Simulation summary

Task: estimate the r²SCAN result for the (100) surface of pyrite-type MgTe2 (space group Pa-3).
Answer: χ (semilocal DFT) 3.85 eV and depth of the valence band maximum below the vacuum level in semilocal DFT 5.29 eV

Task: estimate the r2SCAN+rVV10 result for the (110) surface of Fe2TiSi (space group Fm-3m).
Answer: χ (semilocal DFT) 3.72 eV and depth of the valence band maximum below the vacuum level in semilocal DFT 4.52 eV

Task: estimate the r2SCAN+rVV10 result for the (01-12) rhombohedral CaSnF6 surface (space group R-3).
Answer: χ (semilocal DFT) 3.98 eV and depth of the valence band maximum below the vacuum level in semilocal DFT 10.58 eV

Task: estimate the r2SCAN+rVV10 result for the (100) surface of Bi2S3 (space group Pnma).
Answer: χ (semilocal DFT) 4.25 eV and depth of the valence band maximum below the vacuum level in semilocal DFT 5.75 eV